- SiCl3(ads) → SiCl2(ads) + Cl(ads) on the Mo(110) surface: rev-vdW-DF2 (remark: this method missed its lab check; the saddle is mainly another motion than the bond's breaking) E_a from the adsorbed reactant 0.01 eV
- the reaction CH3CHCHC* → CH3CCHC* + H* on Ru(10-15): r2SCAN+rVV10//rev-vdW-DF2 (remark: the same calculation in rev-vdW-DF2 missed its lab check) E_a from the adsorbed reactant 0.22 eV
- reaction Co(tmeda)Cl2* → CoCl2* + tmeda* on Al/Co-terminated CoAl(110), tmeda: tetramethylethylenediamine: optB88-vdW//rev-vdW-DF2 (remark: the same calculation in rev-vdW-DF2 missed its lab check; only an estimate, as no saddle converged) E_a from the adsorbed reactant 0.79 eV, transition-state energy referenced to the vapor-phase reactant -1.25 eV
- O3* → O2* + O* on Ir(111) precovered with 9.7 O/nm², A = 1.03 nm²: r2SCAN+rVV10//rev-vdW-DF2 (remark: the same calculation in rev-vdW-DF2 missed its lab check on clean surfaces' barriers; the layer rearranges into a higher form than its reference, and a lower one may exist; it may split as it lands; the search may have missed a lower arrangement of the layer; the barrier may be too low, as DFT didn't follow the whole path) E_a from the adsorbed reactant 0.08 eV
- formation of CHCCH* and CH* from CHC(CH)CH* on (10-11)-oriented hexagonal MoSi2 with a terminating Si layer: r2SCAN+rVV10//rev-vdW-DF2 (remark: the same calculation in rev-vdW-DF2 missed its lab check; the surface itself rearranges) E_a from the adsorbed reactant 1.48 eV
- formation of BH2* and hfac* from BH2OC(CF3)(CHC(CF3)(O))* on the (211) facet of Rh, hfac: hexafluoroacetylacetonate: optB88-vdW//rev-vdW-DF2 (remark: the same calculation in rev-vdW-DF2 missed its lab check) E_a from the adsorbed reactant 1.24 eV, transition-state energy referenced to the vapor-phase reactant -1.56 eV
- splitting of SiH3SiH2* into co-products SiH3* and SiH2* on the (111) face of copper: r2SCAN+rVV10//rev-vdW-DF2 (remark: the same calculation in rev-vdW-DF2 missed its lab check) E_a from the adsorbed reactant 0.19 eV
- the reaction AlH(N(CH3)2)* → Al(N(CH3)2)* + H* on W(110): r2SCAN+rVV10//rev-vdW-DF2 (remark: the same calculation in rev-vdW-DF2 missed its lab check) E_a from the adsorbed reactant 0.07 eV
- the reaction Ru(cyclo[CCHCHCHCH])* → Ru* + cyclo[CCHCHCHCH]* on Al-terminated RuAl(100): rev-vdW-DF2 (remark: this method missed its lab check; DFT didn't follow the whole path) E_a from the adsorbed reactant 1.33 eV
- the reaction CH3CH2CH2CH* → CH3CH2CH2C* + H* on Ni/Si-terminated NiSi(010) (axes b < a < c): rev-vdW-DF2 (remark: this method missed its lab check) E_a from the adsorbed reactant 0.85 eV
- bond scission of adsorbed Nb(CH3O)5 that gives Nb(CH3O)4* and CH3O* on the Si-terminated (10-12) surface of NbSi2: rev-vdW-DF2 (remark: this method missed its lab check; the saddle has no imaginary mode on a rigid slab) E_a from the adsorbed reactant 0.12 eV, transition-state energy referenced to the vapor-phase reactant -2.39 eV
- reaction acac* → CH3CCHC(CH3)O* + O* on Al-terminated θ-CuAl2(001), acac: acetylacetonate: optB88-vdW//rev-vdW-DF2 (remark: the same calculation in rev-vdW-DF2 missed its lab check; the surface itself rearranges) E_a from the adsorbed reactant 0.14 eV
- decomposition of adsorbed SiClOC(CH3)(CHC(CH3)(O)) to adsorbed SiOC(CH3)(CHC(CH3)(O)) and adsorbed Cl on the Ru/Si-terminated (110) face of RuSi in the CsCl structure: RPBE//rev-vdW-DF2 E_a from the adsorbed reactant 0.61 eV
- the reaction Al(C2H5)I* → AlI* + C2H5* on Al/Sc-terminated Al3Sc(111): RPBE//rev-vdW-DF2 E_a from the adsorbed reactant 1.26 eV
- TaBr4(a) → TaBr3(a) + Br(a) on the Si-terminated (10-12) face of TaSi2: rev-vdW-DF2 (remark: this method missed its lab check) E_a from the adsorbed reactant 0.04 eV